DFT results

Compound & Case & Method & Remark & Result \\
\hline
amorphous mixed oxide of indium, gallium and zinc in the atomic proportions 1:1:2 & O atom (bonded to 1 Ga and 2 Zn; 3.65 Å from the defect) at an O vacancy holding one H (charge +1; as H on metal; the missing O was bonded to 1 Ga and 2 Zn; nearest metals Ga at 1.9 Å, Zn at 1.9 Å, Zn at 2.5 Å, Ga at 3.3 Å and Zn at 3.4 Å) & LAK on r2SCAN geometries & such values missed their lab check; a learned potential made the glass & ¹⁷O quadrupolar coupling constant C_Q -3.09 MHz \\
amorphous mixed oxide of indium, gallium and zinc in the atomic proportions 2:3:1 & O atom (bonded to 1 In, 1 Ga and 1 Zn; 2.08 Å from the defect) at interstitial H (charge +1; as a hydroxyl; nearest metals Ga at 2.3 Å, Zn at 2.5 Å, In at 2.6 Å, Ga at 3.0 Å and In at 3.2 Å) & DFT (r2SCAN) & such values missed their lab check; a learned potential made the glass & ¹⁷O quadrupolar coupling constant C_Q -4.32 MHz; electric field gradient asymmetry parameter 0.73 \\
amorphous mixed oxide of indium, gallium and zinc in the atomic proportions 3:2:1 & O atom (bonded to 3 In and 1 Ga; 3.84 Å from the defect) at an O vacancy holding one H (charge -1; as H on metal; the missing O was bonded to 1 In, 1 Ga and 1 Zn; nearest metals In at 1.7 Å, Ga at 1.8 Å, Ga at 2.7 Å, Ga at 3.1 Å and In at 3.7 Å) & LAK on r2SCAN geometries & such values missed their lab check; a learned potential made the glass; metals trap two of the electrons, and in HSE06 such forms are almost never as stable as charge +1; includes a lasting rearrangement of the glass & ¹⁷O quadrupolar coupling constant C_Q -1.93 MHz \\
amorphous gallium zinc oxide with an atomic Ga:Zn ratio of 1:5 & O atom (bonded to 1 Ga and 2 Zn; 3.79 Å from the defect) at an O vacancy with one H 2.8 Å away (charge -1; as H on metal; the missing O was bonded to 1 Ga and 2 Zn; the metals nearest to the vacant site are Zn at 1.5 Å, Ga at 1.6 Å, Zn at 1.9 Å, Zn at 3.2 Å and Zn at 3.5 Å) & DFT (r2SCAN) & such values missed their lab check; a learned potential made the glass; metals trap two of the electrons, and in HSE06 such forms are almost never as stable as charge +1 & ¹⁷O quadrupolar coupling constant C_Q 5.56 MHz; electric field gradient asymmetry parameter 0.49 \\
amorphous indium gallium oxide with an atomic In:Ga ratio of 3:1 & O atom (bonded to 3 In and 1 Ga at 1.93 to 2.29 Å), undefected host, quenched structure no. 5 & LAK on r2SCAN geometries & such values missed their lab check; a learned potential made the glass & ¹⁷O quadrupolar coupling constant C_Q 1.66 MHz \\
amorphous In-Ga oxide (In:Ga = 1:2) & O atom (bonded to 1 In and 3 Ga; 3.48 Å from the defect) at interstitial H (charge +1; as a hydroxyl; nearest metals Ga at 2.3 Å, Ga at 2.5 Å, Ga at 2.6 Å, In at 2.8 Å and In at 2.9 Å) & DFT (r2SCAN) & such values missed their lab check; a learned potential made the glass & ¹⁷O quadrupolar coupling constant C_Q -2.06 MHz; electric field gradient asymmetry parameter 0.63 \\
amorphous mixed oxide of indium, gallium and zinc in the atomic proportions 1:4:1 & O atom (bonded to 1 In and 2 Ga; 2.63 Å from the defect) at an O vacancy holding one H (charge -1; as H on metal; the missing O was bonded to 1 In, 1 Ga and 1 Zn; nearest metals Ga at 1.5 Å, In at 1.8 Å, Zn at 2.3 Å, In at 3.4 Å and Ga at 3.6 Å) & LAK on r2SCAN geometries & such values missed their lab check; a learned potential made the glass; metals trap two of the electrons, and in HSE06 such forms are almost never as stable as charge +1 & ¹⁷O quadrupolar coupling constant C_Q 4.34 MHz \\
amorphous InGaZnO4 & O atom (bonded to 2 In, 1 Ga and 1 Zn; 2.52 Å from the defect) at an O vacancy holding one H (charge -1; as H on metal; the missing O was bonded to 1 In, 2 Ga and 1 Zn; nearest metals Zn at 1.9 Å, Ga at 1.9 Å, In at 2.5 Å, Ga at 2.9 Å and Ga at 3.1 Å) & LAK on r2SCAN geometries & such values missed their lab check; a learned potential made the glass; it may ionize in a larger cell; metals trap two of the electrons, and in HSE06 such forms are almost never as stable as charge +1; includes a lasting rearrangement of the glass & ¹⁷O quadrupolar coupling constant C_Q 5.05 MHz \\